Calculated properties

crystal & symmetry & functional & E − E(Pca21) [meV atom⁻¹] \\
\hline
cubic HfO2 & Fm-3m & PET-MAD-S 1.6 (machine-learned potential) & 60.49 \\